First-principles data

Nd2Ir3Pt in R-3m; DFT-PBEsol (remark: doubtful); density ρ 16.29 g/cm³
Al3B2As5 in Imm2; DFT-r2SCAN; density ρ 4.182 g/cm³; avg. NN distance r_NN 2.220 Å; a-axis length 3.738 Å; cell parameter along the b axis 19.13 Å; c-axis length 5.299 Å; average distance from the As site to the atoms in its nearest-neighbour shell 2.273 Å
BaPdCdGa intermetallic in R3m; DFT-r2SCAN; density ρ 6.667 g/cm³; avg. NN distance r_NN 2.877 Å; a-axis length 4.553 Å; c-axis length 17.73 Å; mean bond length between the Cd site and its 6 nearest neighbours 2.824 Å
HfCrSi₂C₄ in P3m1; DFT-r2SCAN; density ρ 5.848 g/cm³; avg. NN distance r_NN 1.928 Å; a-axis length 3.217 Å; c-axis length 10.61 Å; mean bond length between the Cr site and its 4 nearest neighbours 1.952 Å